| Formula | Symmetry | Case | Method | Remark | Result |
|---|---|---|---|---|---|
| bare β-Si3N4(0001) | - | C atom (in C5MoO5; bonded to O and Mo, and to N of the surface; C-O 1.35 Å, C-Mo 2.46 Å, C-surface N 1.33 Å) of reacted Mo(CO)6 (split into C5MoO5 (on N and Si) and CO (on N and Si)), coverage 0.67 per nm² | HSE06 ΔSCF on r2SCAN+rVV10 geometries | not checked against measurements; the surface is metastable, as it has a lower form; other products may be lower; less sure, as electrons probably drifted into a level that the hole pulls down | core-level C 1s binding-energy shift (relative to C bonded to O and Mo in gaseous hexacarbonylmolybdenum) -1.02 eV |
| cubic yttrium(III) oxide | Ia-3 | point defect Ti_{Y}, Y site in a shell of 6 O, mean radius 2.28 Å, charge states +2 and +1 with net moments of 1 μB and 0 μB respectively, the +1 state being metastable | DD-r2SCAN | - | mass-weighted displacement ΔQ between the charge states (+2/+1) 3.75 amu^½ Å; largest displacement of an atom between the charge states (+2/+1) 0.49 Å |
| SiF3-SiH2SiH3 + CH3CO3H reaction (aqueous Si-Si oxidation, cluster model of Si) | - | extra explicit H2O: 3, etchant: 1 mol/L, reaction type: multistep oxidation | LC-ωPBE-D3(BJ)/SMD//B3LYP-D4 | this method missed its lab check; the change with temperature is unreliable | log10 of the Eyring rate per bond in s⁻¹ (80 °C, 1 mol/L of etchant) 1.9 |
| ordered Ga0.25Al0.75P | P-43m | point defect Cr_{i}, atomically ordered alloy, each species in equilibrium with its pure elemental phase | rev-vdW-DF2 with HSE06 band edges | a lower state may be missing; not checked against measurements | formation energy with Fermi level in mid gap 1.96 eV; most stable charge with Fermi level in mid gap 1 e |
| rearranged form of fluorinated wurtzite ZnO(10-10), with F | - | recoil ejection of O from the surface, θ = 25° from the outward normal, φ random over open azimuths, O with 3 O-Zn surface bonds sitting 1.73 Å beneath the highest atom, E_R = 7.681 eV, 1.34 nm² cell, T = 0 K, one trajectory | r2SCAN molecular dynamics | - | gain in potential energy (at 6.72 fs) 1.35 eV; gain in potential energy (at 13.41 fs) 3.56 eV; gain in potential energy (at 22.23 fs) 5.38 eV; gain in potential energy (at 35.85 fs) 6.10 eV; gain in potential energy (at 55.68 fs) 6.48 eV; gain in potential energy (at 81.44 fs) 6.59 eV |
| zinc-blende ZnSe | F-43m | nearest-neighbor Li_{Zn}–Li_{Zn} pair, net charge 0 e | r2SCAN meta-GGA | such values missed their lab check, which had only other elements | initial-state Se 3d binding-energy shift from the perfect crystal (one atom 2.2 Å from the defect's centre) 0.88 eV; initial-state Se 3d binding-energy shift from the perfect crystal (mean over 2 atoms 3.0 Å from the defect's centre) -0.56 eV; initial-state Se 3d binding-energy shift from the perfect crystal (mean over 2 atoms 3.2 Å from the defect's centre) -0.58 eV; initial-state Zn 2p binding-energy shift from the perfect crystal (mean over 2 atoms 3.3 Å from the defect's centre) -0.27 eV; initial-state Se 3d binding-energy shift from the perfect crystal (one atom 3.8 Å from the defect's centre) 0.92 eV; initial-state Se 3d binding-energy shift from the perfect crystal (one atom 4.3 Å from the defect's centre) -0.46 eV |
| rhombohedral lanthanum aluminum oxide | R-3c | nearest-neighbor N_{O}–V_{Al} pair, energetically preferred configuration in each charge state | HSE06 hybrid DFT | rough, as the host's stress is far from linear; the supercell may bias an open shell's anisotropy; not checked against measurements | slope of the formation energy with tensile biaxial strain in the (001) plane (charge +1, Fermi level at the valence band top) -129 meV/%; slope of the formation energy with tensile strain under uniaxial stress along [100] (charge +1, Fermi level at the valence band top, minimum over orientations) -98 meV/%; slope of the formation energy with tensile strain under uniaxial stress along [100] (charge +1, Fermi level at the valence band top, maximum over orientations) 15 meV/% |
| saturated AlN(10-10) with one Al–OH bond per topmost Al and one N–H bond per topmost N | - | those unreacted O-H bonds that were held in place (3 per cell) around the step O-H* + Hf(NMe2)4 → O-Hf(NMe2)3* + HNMe2, 0.9 nm² surface cell | finite-field PBEsol | not checked against measurements; the product may have lower forms; each bond is taken as a local mode | summed infrared intensity of their stretches (after the step, field normal to the surface) 40 km/mol |
| hexagonal boron nitride | - | nearest-neighbor C_{B}–Mg_{B} pair, at the measured lattice, charge -1, spin 1/2, about C1 symmetry, nucleus: B with 3 N at 1.44 to 1.46 Å, 2.48 Å from the atom with the most spin | HSE06 hybrid DFT | this charge is never the stable one; in a test radical the isotropic part was over 25% off the all-electron value | isotropic ¹¹B hyperfine coupling a 3.74 MHz; axial ¹¹B hyperfine coupling b (A∥ = a + 2b) 2.81 MHz |
| a-Si2N2O slab carrying 1.7 NH2, 3.4 OH and 3.4 NH per nm² of surface | - | etch step (*NH)(*O)SiF2 + HF(g) → (*NH)SiF3 + *OH (HF breaking the Si-O back bond, with a neighbouring group of the surface as the proton's relay; once the site has reacted with 1 HF), reactive Si, pre-reaction bond lengths F 1.58, F 1.60, O 1.62, N 1.68 Å, 1.62 Å bond broken, 1.18 nm² supercell | transition-state theory on HSE06-D3(BJ)//r2SCAN+rVV10 | r2SCAN+rVV10 missed its lab check on barriers; a higher saddle may lie on the way; its edge-sharing tetrahedra may be unusually reactive; one patch of a glass that a learned potential made; one site of one small amorphous model; the surface is metastable, as it has a lower form | log10 of the rate of crossing the barrier in s⁻¹ (from the gas at 1 Torr, per free site, 250 °C) -0.6; log10 of the rate of crossing the barrier in s⁻¹ (from the gas at 1 Torr, per free site, 600 °C) 0.3; log10 of the rate constant of crossing the barrier in s⁻¹ (from the adsorbed state, 25 °C) -8.1; log10 of the rate constant of crossing the barrier in s⁻¹ (from the adsorbed state, 250 °C) 0.6; log10 of the rate constant of crossing the barrier in s⁻¹ (from the adsorbed state, 600 °C) 5.2 |
| C on Si's site near the interface of nitrided SiO2 on the polar faces of 4H-SiC | - | 1.1 Å into the 4H-SiC from interface 2, the C face, (000-1), of 4H-SiC against nitrided SiO2, at a site bonded to 2 C + 2 N, Fermi level at the VBM of 4H-SiC, against graphite and Si | r2SCAN meta-GGA | one site in one model; includes a wider rearrangement of the stack; its rebonding leaves an atom further out short of a bond; not converged with the cell's size; not checked against measurements | formation energy (charge +2) 3.93 eV |
| ordered GeSe0.25S0.75 | P-1 | point defect F_{i}, chemically ordered alloy | DD-RSH-CAM | - | distance from the F atom to its nearest neighbour, Ge (charge +1) 1.71 Å; distance from the F atom to its nearest neighbour, Ge (charge -1) 2.05 Å |